Simulation summary

| Formula | Space group | Case | Method | Remark | Zr-91 spin-dipolar hyperfine constant A_dip (A∥ = A_iso + 2A_dip) [MHz] |
|---|---|---|---|---|---|
| monoclinic zirconium(IV) oxide | P2₁/c | Ca_Zr–Si_Zr complex, charge -1, spin 1/2, about C1 symmetry, nucleus: Zr with 7 O at 2.07 to 2.28 Å, 2.18 Å from the atom with the most spin | DD-PBE0 on HSE06 geometries | this charge is never the stable one; the isotropic part lacks core polarization | -1.93 |